{"compound": "Pd4Mn2SiGe", "space_group": "Amm2, no. 38", "system": "AFM stacking of FM (010) layers", "method": "MS-B86bl", "net magnetic moment [μB per atom]": 0.00}
{"compound": "CdGaFe6", "space_group": "P4/mmm, no. 123", "method": "WC", "net magnetic moment [μB per atom]": 1.84}